DFT results

In8 Po1 S7 Se4 (P1), middle pair | HSE | shortest distance between the two Po atoms: 4.325 Å